Computed values

Formula  Symmetry  System  Functional  Remark  Result
Mn2FeTaO6  R3  Ag substituting for Mn (site 1 of 2), 1 in 8  r2SCAN+rVV10  -  net magnetic moment of the simulation cell (spin only) 16 μ_B; maximum atom-resolved spin moment 4.277 μ_B
Sn3GeSi6  R3m  In substituting for Sn (site 2 of 3), 1 in 12  GGA-PBEsol  doubtful  net magnetic moment of the simulation cell (spin only) 0.317 μ_B; maximum atom-resolved spin moment 0.020 μ_B
AgAlS2  #156  cobalt-on-silver substitution (Co_Ag), substituted fraction x = 1/9  r²SCAN  -  net magnetic moment of the simulation cell (spin only) 2 μ_B; maximum atom-resolved spin moment 1.853 μ_B
HK3Te  #221  neutral potassium monovacancy (V_K), supercell size: 40 atoms  r2SCAN+D3(BJ)-ATM  -  net magnetic moment of the simulation cell (spin only) 1 μ_B; maximum atom-resolved spin moment 0.107 μ_B
Ac2MnNiO6  #12  neutral nickel-on-manganese antisite (Ni_Mn), supercell size: 40 atoms  r2SCAN+rVV10  -  net magnetic moment of the simulation cell (spin only) 17 μ_B; maximum atom-resolved spin moment 2.786 μ_B
alpha-cristobalite SiO2  P41212  Ir substituting for Si, 1 in 8  r²SCAN  -  net magnetic moment of the simulation cell (spin only) 3 μ_B; maximum atom-resolved spin moment 1.453 μ_B
AuCl3Fr4  #65  neutral francium monovacancy (V_Fr) (next to 1 Au and 5 Cl), supercell size: 32 atoms  r2SCAN+D4  -  net magnetic moment of the simulation cell (spin only) 1 μ_B; maximum atom-resolved spin moment 0.270 μ_B
Ba3Cs2Cu2S10Sb2  #2  tin-on-antimony substitution (Sn_Sb), substituted fraction x = 1/4  r2SCAN+D3(BJ)-ATM  -  net magnetic moment of the simulation cell (spin only) 1 μ_B; maximum atom-resolved spin moment 0.147 μ_B
Ga3AlN4  Pmm2  C substituting for N (next to 1 Al and 3 Ga), 1 in 16  r²SCAN  -  net magnetic moment of the simulation cell (spin only) 1 μ_B; maximum atom-resolved spin moment 0.410 μ_B
H4N2Sr  #70  lutetium-on-strontium substitution (Lu_Sr), substituted fraction x = 1/4  LAK  doubtful  net magnetic moment of the simulation cell (spin only) 0.225 μ_B; maximum atom-resolved spin moment 0.008 μ_B
AsGa6N2P3  #156  neutral phosphorus monovacancy (V_P) (site 1 of 3), supercell size: 36 atoms  PBEsol+D3(BJ)  doubtful  net magnetic moment of the simulation cell (spin only) 0.996 μ_B
ordered MoS0.25Se0.5Te1.25  #156  neutral interstitial fluorine atom (F_i), supercell size: 36 atoms  r2SCAN+rVV10  doubtful  net magnetic moment of the simulation cell (spin only) 0.387 μ_B; maximum atom-resolved spin moment 0.100 μ_B
Ba5Ta4O15  P-3m1  Na substituting for Ba (site 1 of 3), 1 in 5  HLE17  doubtful  net magnetic moment of the simulation cell (spin only) 0.996 μ_B
LaO2  #71  zirconium-on-lanthanum substitution (Zr_La), substituted fraction x = 1/10  AM05  -  net magnetic moment of the simulation cell (spin only) 1 μ_B; maximum atom-resolved spin moment 0.275 μ_B
Ba2Cu2S5Th  #12  neutral sulfur-on-copper antisite (S_Cu), supercell size: 30 atoms  r2SCAN+D3(BJ)  -  net magnetic moment of the simulation cell (spin only) 1 μ_B; maximum atom-resolved spin moment 0.171 μ_B
ε-InSe  -  chromium-on-indium substitution (Cr_In) (site 1 of 2), with 25% chromium  BEEF-vdW  doubtful: the moment doesn't fit the electron count, so bands are partly filled on this k-mesh  net magnetic moment of the simulation cell (spin only) 3.444 μ_B; maximum atom-resolved spin moment 3.367 μ_B